First-principles data

formula  space group  theory  remark  net spin moment [Bohr magnetons per atom]
SeTeW  Pnnm  r2SCAN+rVV10  -  0.0
ScHf5S8  Cm  r2SCAN meta-GGA  -  0.0
SnS2  R-3m  HSE06+D3  -  0.0
BiSn$_{2}$Te$_{4}$  R$\bar{3}$m  r2SCAN+rVV10  -  0.0
AgHg$_{2}$S$_{4}$Tl  Pmn2$_{1}$  r2SCAN+rVV10  -  0.0
AgCd$_{2}$InSe$_{4}$  I$\bar{4}$2m  HSE06+D3  -  0.0
LaWN3  R3c  r2SCAN meta-GGA  -  0.0
Ag$_{2}$Au$_{3}$C$_{3}$Ti$_{4}$  P6$_{3}$/mmc  r2SCAN meta-GGA  -  0.0
Al$_{3}$KLi$_{2}$O$_{10}$Si$_{2}$  C2  r2SCAN meta-GGA  -  0.0
ordered Sn$_{0.5}$Ge$_{0.5}$Se$_{2}$  I$\bar{4}$  r2SCAN+rVV10  -  0.0
Ba7Cu8IrSi16O48  P1  HSE06 hybrid DFT  the magnetic order is undecided  0.0
C$_{2}$Hf$_{3}$Zn  P6$_{3}$/mmc  r2SCAN meta-GGA  -  0.0
Ag4CdO5  I4/m  r2SCAN meta-GGA  -  0.0
GdLu7Mo11O44(SO4)  P1  r2SCAN meta-GGA  the magnetic order is undecided  0.1
Ag$_{3}$BiS$_{3}$  R3c  HSE06 hybrid DFT  -  0.0
NaO$_{6}$Rh$_{3}$  C2/m  r2SCAN meta-GGA  the magnetic order is undecided  0.1
AcBN$_{2}$  R$\bar{3}$c  r2SCAN+rVV10  -  0.0
Hg$_{2}$ITl  I4/mmm  r2SCAN+rVV10  -  0.0
Ca$_{4}$NiO$_{6}$  R$\bar{3}$c  r2SCAN meta-GGA  -  0.0
O$_{8}$PTaY$_{2}$  I$\bar{4}$m2  r2SCAN meta-GGA  -  0.0
Be$_{2}$Ti  P6/mmm  r2SCAN meta-GGA  -  0.0
V2ReB2  Pmmn  r2SCAN meta-GGA  -  0.0
LaNPt  I4/mmm  r2SCAN+rVV10  -  0.0
Au$_{5}$Ir$_{3}$Te$_{6}$  Cmcm  r2SCAN meta-GGA  -  0.0
Al$_{2}$CsF$_{15}$Hf$_{2}$  C2  r2SCAN meta-GGA  -  0.0
O$_{12}$W$_{2}$Y$_{5}$  C2/m  r2SCAN+U  the magnetic order is undecided  0.1
Ga$_{5}$Li$_{3}$N$_{6}$  Cm  HSE06 hybrid DFT  -  0.0
In$_{2}$Rh$_{2}$Sn  P3m1  DFT (PBEsol)  -  0.0
La$_{5}$S$_{5}$Se$_{2}$  C2/m  DFT (PBEsol)  -  0.0
As$_{2}$S$_{2}$Sr$_{3}$Zn$_{2}$  C2/c  r2SCAN+rVV10  -  0.0
Be$_{8}$Mg$_{3}$PbTe$_{12}$  P1  HSEsol  -  0.0
inverse perovskite OPbSr$_{3}$  -  r2SCAN meta-GGA  -  0.0